## zinc-blende GaAs (F-43m), interstitial C, net spin 1 μB at charge +1 and 2 μB at charge 0, in a metastable form at charge +1
DD-r2SCAN results
remark: the spin is unsure; such barriers missed their lab check, and real ones can be far lower
electron capture barrier Eb (classical, CCD, initial charge state q = +1): 1.31 eV
electron capture barrier from Marcus theory (initial charge state +1): 1.95 eV
ΔEb for h⁺ capture (Marcus), initial charge state 0: 0.00 eV

## surface-fluorinated α-Al2O3(0001), 15.3 F nm⁻², reaction Al(NH2)* + F* + NH3(g) → Al(NH2)2* + HF(g) at a top Al atom (originally bonded to 3 O and 3 F), periodic surface cell, 1.37 nm² in area
rev-vdW-DF2//r2SCAN+rVV10 results
remark: not checked against measurements; a state may be metastable
ΔE_uptake of the ligand: 0.88 eV

## Mo2C (Pbcn), Re migration by the interstitial mechanism, axes a < c < b
RPBE on r2SCAN geometries results
remark: not checked against measurements
activation energy for migration in the [001] direction: 0.58 eV
barrier to long-range 3D migration: 0.89 eV
formation energy of the highest transition state for Re migration, referenced to bulk Re: 6.63 eV
energy of the true interstitial relative to the lowest-energy configuration, in which it occupies a host site: 0.13 eV
activation energy for migration as a true interstitial, with no stop on a host atom's site: 0.45 eV

## α-quartz SiO2(0001) with 9.7 geminal silanols per nm², reaction O-H* + SiH3(NiPr2) → O-SiH3* + HNiPr2 (first ligand exchange), 1.44 nm² cell
r2SCAN+rVV10 results
remark: not checked against measurements
adsorption energy before reaction, E(adsorbed) − E(separated): -0.70 eV
reaction energy ΔE, separated reactants → separated products: -0.60 eV
product-complex energy relative to the separated reactants (products adsorbed, not yet desorbed): -0.97 eV
energy of desorption of the gaseous product: 0.37 eV

## bare (111)-oriented Rh, band of the bend of CH bonded to two C and Ru (mixed with the C-C stretch of CH bonded to two C and Ru; the highest in wavenumber of 6 such; 2 modes per cell) at the reacting site after the step RuCp2 → Ru(C5H5)* + C5H5*, computational cell 1.0 nm² in area
r2SCAN+rVV10 results
remark: the product may have lower forms
contribution of the assigned motion to the band: 60 %

## a-InZnO (In:Zn = 1:2), H atom (neighbours Zn at 1.61 Å (which has 3 O), Zn at 1.79 Å (4 O); nearest O at 2.53 and 2.61 Å) at interstitial H (charge -1; as H on metal; nearest metals Zn at 1.6 Å, Zn at 1.8 Å, Zn at 2.5 Å, In at 2.9 Å and Zn at 3.3 Å)
HSE06 on r2SCAN geometries results
remark: such values missed their lab check, which had only other elements; a learned potential made the glass; usually not the lowest form at this charge
quadrupolar coupling C_Q(²H): 0.076 MHz
electric field gradient asymmetry parameter: 0.15

## Cl GB diffusion in fcc Ir (along the Σ7 (321)[-111] symmetric tilt GB)
GGA-PBEsol results
remark: the same calculation in r2SCAN missed its lab check
activation energy for diffusion along [-111] (including any defect formation energy): 2.47 eV
activation energy for diffusion along [1-45] (including any defect formation energy): 2.68 eV
change in diffusion activation energy from bulk to boundary (direction of lowest activation energy): -1.00 eV
minimum Qgb plus segregation energy, relative to lattice diffusion: -3.20 eV

## sphalerite-type CdTe, Pb atom occupying a Cd lattice site, overall spin moment 0 μB when the defect charge is +2, 1 μB when it is +1
DD-r2SCAN results
remark: such values missed their lab check
ΔE_rel at q = +2, initial geometry q = +1: 0.24 eV
Huang–Rhys factor on the q = +2 potential energy surface, starting from the q = +1 structure: 18
ħω_eff, charge state q = +2, along the +2/+1 configuration coordinate: 12 meV
ΔE_rel at q = +1, initial geometry q = +2: 0.29 eV
Huang–Rhys factor on the q = +1 potential energy surface, starting from the q = +2 structure: 22
ħω_eff, charge state q = +1, along the +2/+1 configuration coordinate: 13 meV

## Re (No. 194), unsupported Ø 0.65 nm nanowire with [0001] axial orientation, made, 10 atoms in one repeat length
RPBE on rescaled r2SCAN geometries results
remark: this method missed its lab check on elements' work functions
workfunction ϕ: 4.17 eV

## shorted metal-ferroelectric-metal structure of Pca2_1 HfO2(111) with Ru(0001) as top and bottom electrodes, 6 cation planes thick, hcp Ru strained to fit the film, abrupt single-domain model, polarization counted from cubic fluorite, with 1/2 O removed for each outermost cation at its top interface, polarized toward the top interface
LDA on r2SCAN+rVV10 geometries results
remark: not checked against measurements
internal electric field along the film normal (positive along the polarization): -1.0 MV/cm

## reaction of W(NH2)3Cl2 with NH3 to form W(NH2)4Cl and HCl in the gas phase
ωB97M-V//ωB97X-D3(BJ) results
quantum tunnelling correction factor at 100 °C from the Eckart model for the highest transition state: 1
quantum tunnelling correction factor at 200 °C from the Eckart model for the highest transition state: 1
quantum tunnelling correction factor at 300 °C from the Eckart model for the highest transition state: 1
quantum tunnelling correction factor at 400 °C from the Eckart model for the highest transition state: 1

## interstitial O near the interface of Al2O3 on cation-terminated In0.5Ga0.5As(001), 0.7 Å into the In0.5Ga0.5As from interface 2, the lower cation-terminated (001) face of In0.5Ga0.5As against Al2O3, bonded to 1 As + 1 In at charge +2, bonded to 1 Al + 1 Ga + 1 In at charge -2, Fermi level at the VBM of In0.5Ga0.5As, against O2 molecules
HISS results
remark: one site in one model; not checked against measurements
formation energy of the +2 charge state: -0.47 eV
formation energy of the +1 charge state: -0.99 eV
formation energy of the 0 charge state: -1.47 eV